DFT results

When Ni2SiO4 spinel is calculated with PBEsol+U, the total magnetic moment per atom is 0.57 μB per atom.
When Mn5B2 in C2/c is calculated with HSE06 hybrid DFT, the total magnetic moment per atom is 2.62 μB per atom.